Formula	Case	Theory	Remark	Shortest bond from adsorbate O to surface Hf [Å]	Largest-magnitude change in Co-C bond length on adsorption (signed) [Å]	Largest-magnitude change in C-O bond length on adsorption (signed) [Å]	Largest change in Co-Co bond length on adsorption [Å]
dicobalt hexacarbonyl tert-butylacetylene adsorbed on amorphous HfO2 with 6.7 F per nm²	coverage 0.84 per nm², intact	r2SCAN+rVV10	one small patch, and a learned potential made the glass; the surface is metastable, as it has a lower form	2.51	-0.045	0.019	0.013